Calculated properties

[LDA] Cu1 F32 Sr3 Y8 in Cm, #8, compare: mixture: volume in the local-density approximation = 12.74 A^3/atom, LDA formation energy = -4.144 eV per atom, maximum atomic moment m_max within the LDA = 0.67 μB